DFT results

orthorhombic-phase Hf0.5Zr0.5O2 with TiN(111) top and bottom electrodes and 5.6 O atoms added per nm², O on N's site (1.1 Å into the electrode from the electrode's outer plane that the polarization points towards; nearest its centre are O at 0.0 Å, Ti at 2.1 Å and Ti at 2.1 Å) in a stack; PBEsol on r2SCAN geometries (remark: atoms' shifts narrowly missed their lab check; one small model of the interface; the oxide has a head-to-head domain wall); initial-state N 1s binding-energy shift caused by the defect (mean over 3 atoms 3.0 Å from the defect's centre, the higher in value of 2 sorts there): 0.11 eV
gas-phase dissociative ionization e⁻ + 4-FC6H4NH2 → C6H4F (SMILES Fc1cc[c]cc1) + NH2⁺ + 2 e⁻, parent molecule: 4-fluoroaniline; PBE0-D3(BJ)//ωB97X-D3(BJ); thermochemical threshold energy at 0 K: 15.48 eV
gas-phase dissociative electron attachment e⁻ + TeMeBr → TeBr⁻ + CH3; ωB97M-V//ωB97X-D3(BJ) (remark: not checked against measurements); thermochemical threshold energy at 0 K: -0.15 eV
adsorbed CH3NC(CH3)NCHO on Cu(111); optB88-vdW//rev-vdW-DF2 (remark: the same calculation in rev-vdW-DF2 missed its lab check); formation energy (against CH4(g), NH3(g), H2O(g) and H2(g)): 4.17 eV
H + W system (two neutral atoms in free space), lowest-energy state found, zero impact parameter, as a function of c.m. collision energy; scalar-relativistic CCSD(T) (remark: not checked against measurements; lacks spin-orbit coupling, which matters here); distance of closest approach (at 1 eV): 1.194 Å; distance of closest approach (at 3 eV): 1.118 Å; distance of closest approach (at 10 eV): 0.960 Å; distance of closest approach (at 30 eV): 0.762 Å; distance of closest approach (at 100 eV): 0.543 Å
the second transition state in the aqueous cleavage of the B-O bond of B(OH)2-OSi(OH)3 (a cluster model of borosilicate glass) by F⁻ with NH4⁺, 3 further explicit waters, etchant at 1 mol/L, its parts already together, associative path; at this point: B-O breaks; ωB97M-V/SMD//B3LYP-D4; B-O Wiberg bond order (bond to the leaving group): 0.16; intrinsic atomic orbital charge on the central B: 1.00 e; intrinsic atomic orbital charge on the leaving O: -1.02 e
reaction Al(EtCp)I* → AlI* + (EtCp)* on Al/Ni-terminated NiAl(110); RPBE//rev-vdW-DF2; activation barrier from the adsorbed reactant: 0.72 eV
acetic acid-assisted cleavage of the Si-Si bond in the Si model cluster Si(SiH3)2(OH)-SiH3 by HF in water, 3 extra explicit H2O, [preassociated etchant] = 1 M, associative mechanism; PBE0-D3(BJ)/SMD//B3LYP-D4 (remark: this method missed its lab check); Gibbs energy of the reactant complex relative to the separated reactants (25 °C): 18.0 kJ/mol; Gibbs energy of the first transition state relative to the separated reactants (Si-F forms, 25 °C): 68.9 kJ/mol; Gibbs energy of the intermediate relative to the separated reactants (adduct, 25 °C): 58.5 kJ/mol; Gibbs energy of the second transition state relative to the separated reactants (Si-Si breaks and H transfer, 25 °C): 92.5 kJ/mol; Gibbs energy of the product complex relative to the separated reactants (25 °C): -60.1 kJ/mol
HfO2:Y (monoclinic P21/c, 6.25 cat.% Y, compensating V_O at 1.56% of O sites, dopants sequentially filling adjacent cation planes ⊥ polar-phase c axis), Hf30Y2O63 supercell, zero stress; DFT-PBEsol; mean static permittivity (at fixed strain): 18.0; lowest principal static permittivity (at fixed strain): 15.1; middle principal static permittivity (at fixed strain): 18.4; highest principal static permittivity (at fixed strain): 20.3
Al adatom on freestanding 1H-MoS2 (monolayer, ε = 2% biaxial tension) with one S vacancy on each side, nearest to each other, adsorbed state, 79-atom supercell of the sheet; r2SCAN+rVV10; highest filled level relative to the vacuum (on the atom's side): -5.48 eV; lowest empty level relative to the vacuum (on the atom's side): -4.86 eV
0.25 ML O(fcc)/Ir(111)-(2×2), C atom (in C10H10Co2O4; bonded to O and 2 Co, and to Ir of the surface) of reacted dicobalt hexacarbonyl tert-butylacetylene (split into C10H10Co2O4 (on Ir), CO (on Ir and O) and CO2 (with O from the slab, with no bond to the surface)), areal coverage of 0.98 per square nanometer; PBEsol ΔSCF on r2SCAN+rVV10 geometries (remark: its lab check passed, but had no case like this; other products may be lower); core-level C 1s binding energy (from the Fermi level, calibrated to one measured line): 285.56 eV
Mo(N(CH3)2)4 adsorbed on Mo(110) precovered with 1.7 N(CH3)2 per nm², 1.75 nm² cell; rev-vdW-DF2 (remark: this method missed its lab check on clean surfaces); adsorption energy (negative if bound): -3.63 eV
H-terminated Si(111) surface, one H atop each top Si atom, after I substitution of 5.2 H nm⁻², reaction H(surface) + 1/2 I2(g) → I(surface) + 1/2 H2(g), simulation cell with a 1.15 nm² cross-section parallel to the surface; HSE06//r2SCAN+rVV10 (remark: r2SCAN+rVV10 missed its lab check on metals); mean reaction energy (from zero up to this coverage): -0.63 eV
wurtzite AlN (space group P63mc), Al on N's site, charge -1, spin 1/2, about Cs symmetry, nucleus: N with 4 Al at 1.84 to 1.90 Å, 3.21 Å from the atom with the most spin, mean of 2 alike; hybrid DFT (HSE06); isotropic ¹⁴N hyperfine coupling a: 3.60 MHz; axial ¹⁴N hyperfine coupling b (A∥ = a + 2b): 0.64 MHz; quadrupole coupling eQVzz/h of ¹⁴N: -0.84 MHz; field-gradient asymmetry η: 0.39; net spin on the atom (in its Voronoi cell): 0.013 electrons; net s spin on the atom (in its PAW sphere): 0.002 electrons
hydroxylated monoclinic HfO2(001) with 7.6 bridging OH/nm², reaction O-H* + O-Hf(NEtMe)3* → (O)2Hf(NEtMe)2* + HNEtMe (later ligand exchange; following O-H* + Hf(NEtMe)4 → O-Hf(NEtMe)3* + HNEtMe; the grafted Hf is bonded to two O and one OH of the surface), cell cross-section 1.06 nm² parallel to the surface; r2SCAN+rVV10; zero-point correction to the activation barrier: -0.10 eV; zero-point correction to the reaction energy (to the separated products): 0.02 eV
amorphous mixed oxide of indium, gallium and zinc in the atomic proportions 5:1:6, O vacancy holding two H (charge +1; as two H on metals; the missing O was bonded to 2 In and 1 Ga; nearest metals Ga at 1.7 Å, In at 2.1 Å, Zn at 3.1 Å, In at 3.3 Å and Zn at 3.3 Å); DFT (r2SCAN) (remark: not checked against measurements; a learned potential made the glass; the structure isn't a minimum in HSE06; this form is never the stable one in HSE06); standard deviation of the whole ESR pattern from In, Ga and H hyperfine splittings: 18.0 mT; standard deviation of the whole ESR pattern from In, Ga and H hyperfine splittings (without the nucleus that adds most): 8.5 mT; participation ratio of the spin (as a share of a cell of about 160 atoms): 0.036
freestanding (010)-oriented Hf0.5Zr0.5O2 thin film 6 cation layers thick, cut from the ferroelectric orthorhombic Pca2_1 phase, polarization along c, alternating Hf and Zr planes, 1 O per 27 Å² cell on each surface replaced by 2 F each; HSE06 on r2SCAN+rVV10 geometries (remark: not checked against measurements; the k-mesh can miss a band edge); electron affinity (from the bulk band edge, mean of both faces): 4.04 eV
α-cristobalite SiO2(101) surface with a single-silanol density of 4.9 nm⁻², reaction O-H* + SiMe3(OEt) → O-SiMe2(OEt)* + CH4 (first ligand exchange), cell cross-section 1.63 nm² parallel to the surface; ωB97M-V//r2SCAN+rVV10 with a CCSD(T) cluster correction (remark: not checked against measurements); adsorption energy before reaction (negative if bound): -0.87 eV; reaction energy (from the separated reactants to the separated products): -2.01 eV; reaction energy (from the separated reactants to the adsorbed products, before desorption): -2.21 eV; desorption energy of the gaseous product: 0.19 eV
MoSi2, crystal surface cut parallel to the (2 1 -1) plane, C11b structure, unreconstructed, vicinal to (110), lowest-energy edge termination in PBEsol at midway chemical potentials, whose least coordinated atom is Si with 5 neighbours, stoichiometric; DFT-PBEsol (remark: not checked against measurements); surface energy: 2.60 J/m2
hydrolytic cleavage of the silicon–nitrogen bond of the SiCN model compound Si(NH2)3-N(CH3)SiH3 facilitated by aqueous H3PO4, 3 additional explicit H₂O, etchant at 1 mol L⁻¹, associative reaction path; ωB97M-V/C-PCM//B3LYP-D4 (remark: this method missed its lab check; the change with temperature is unreliable; probably overstates the barrier, as another protonated group would leave first; rough, as its top isn't a saddle; B3LYP-D4 and ωB97M-V disagree, so the saddle may be misplaced; ωB97M-V's Si-N barriers are far below those from measured etch rates); log10 of the Eyring rate per bond in s⁻¹ (80 °C, 1 mol/L of etchant): 0.1; log10 of the Eyring rate per bond in s⁻¹ (160 °C, 1 mol/L of etchant): 2.4
oxygen vacancy in amorphous In–Ga–Zn–O (In:Ga:Zn = 2:3:1), structure 2, 174 atoms per cell; hybrid DFT (HSE06) (remark: a learned potential made the glass; not checked against measurements; corrected for the glass's own relaxation); long-range migration barrier from the deepest site (charge +2): 1.88 eV
TaCl5/InP(110), clean surface, undissociated, 0.68 molecules/nm²; r2SCAN+rVV10; deformation energy of the surface: 0.27 eV; deformation energy of the adsorbate: 0.86 eV; interaction energy of the deformed adsorbate and surface: -2.94 eV; nonlocal dispersion term of the adsorption energy: -0.51 eV; zero-point energy change on adsorption: 0.00 eV; highest harmonic wavenumber of the adsorbate: 381 cm-1
gas-phase dissociation MoMe3 → MoMe2 + CH3; ωB97M-V//ωB97X-D3(BJ) (remark: not checked against measurements); bond dissociation energy at 0 K: 2.51 eV
low-density a-InGaZnO4 model with ρ = 5.53 g·cm⁻³, O atom (bonded to 2 In and 1 Ga; 2.79 Å from the defect) at an O vacancy holding one H (charge +1; as H on metal; the missing O was bonded to 3 In and 1 Ga; nearest metals Ga at 1.9 Å, In at 2.2 Å, In at 2.4 Å, In at 2.6 Å and Zn at 3.3 Å); DFT (r2SCAN) (remark: such values missed their lab check; a learned potential made the glass; includes a lasting rearrangement of the glass; the sign means little, as η is near 1); quadrupole coupling C_Q of ¹⁷O: 4.32 MHz; field-gradient asymmetry η: 0.99
polar orthorhombic (Pca21) ZrO2 with La on 6.25% of the cation sites and compensating vacancies on 1.56% of the O sites, (111) film, equibiaxial strain 0%, one SQS realization, cell contents Zr30La2O63; DFT-PBEsol (remark: not checked against measurements); lattice constant a: 5.281 Å; lattice constant b: 5.078 Å; lattice constant c: 5.122 Å
a shorted capacitor of tetragonal (P4mm) PbTiO3 (001) between Rh(001) electrodes, 17 cation planes thick, ending in PbO, fcc Rh strained to fit the film, abrupt single-domain model, planes counted from the interface that the polarization points away from; r2SCAN+rVV10 (remark: not checked against measurements); density of states at the Fermi level in cation plane 7: 1.6e-05 per eV per cation; density of states at the Fermi level in cation plane 8: 2.7e-06 per eV per cation; density of states at the Fermi level in cation plane 9: 1.5e-06 per eV per cation; density of states at the Fermi level in cation plane 10: 2.7e-06 per eV per cation; density of states at the Fermi level in cation plane 11: 3.2e-06 per eV per cation; density of states at the Fermi level in cation plane 12: 5.4e-05 per eV per cation
sapphire (Al2O3), Vac_O-Cl_O pair, charge 0, spin 1/2, about C1 symmetry, nucleus: O with 3 Al at 1.78 to 1.86 Å, 2.56 Å from the atom with the most spin; PBEsol on HSE06 geometries; isotropic ¹⁷O hyperfine coupling a: -69.9 MHz; axial ¹⁷O hyperfine coupling b (A∥ = a + 2b): -7.31 MHz; quadrupole coupling eQVzz/h of ¹⁷O: 3.09 MHz; net spin on the atom (in its Voronoi cell): 0.056 electrons
an isolated pair of neutral Ba and Hf atoms, lowest electronic state found, relative to the separate atoms; scalar-relativistic Hartree-Fock (remark: not checked against measurements; lacks spin-orbit coupling, which matters here); interaction energy (1.1 Å apart): 211.6 eV; interaction energy (1.2 Å apart): 143.0 eV; interaction energy (1.3 Å apart): 97.79 eV; interaction energy (1.4 Å apart): 67.33 eV; interaction energy (1.5 Å apart): 46.63 eV; interaction energy (1.6 Å apart): 32.59 eV
Au (space group Fm-3m), B in an interstitial site at the intrinsic (111) stacking fault, relative to the most stable bulk site; PBEsol on rescaled r2SCAN geometries (VASP) (remark: not checked against measurements); site energy (0.0 Å from the fault's middle, beside 6 Au): -0.367 eV
α-MoTe2, point defect Sn_Te; hybrid DFT (HSE06); distance from the Sn atom to its nearest neighbour, Mo (charge 0): 2.71 Å; displacement of the Sn atom from the lattice site (charge 0): 0.30 Å; distance from the Sn atom to its nearest neighbour, Mo (charge -1): 2.74 Å; displacement of the Sn atom from the lattice site (charge -1): 0.03 Å
AlH(CH3)2Cl adsorbed on Al-terminated RuAl(100); RPBE//rev-vdW-DF2 (remark: the same calculation in rev-vdW-DF2 missed its lab check); formation energy (against Al(s), CH4(g), HCl(g) and H2(g)): -0.99 eV
4H-CSi, point defect Mo_Si, Si_k site, net magnetic moment 2 μB when the charge is 0 and 3 μB when it is -1; HISS (remark: the spin is unsure; such values missed their lab check); relaxation energy (charge 0, from the geometry of charge -1): 0.35 eV; Huang Rhys factor (charge 0, from the geometry of charge -1): 4.3; effective phonon energy (charge 0, along the 0/-1 configuration coordinate): 72 meV; relaxation energy (charge -1, from the geometry of charge 0): 0.31 eV; Huang Rhys factor (charge -1, from the geometry of charge 0): 4.1; effective phonon energy (charge -1, along the 0/-1 configuration coordinate): 67 meV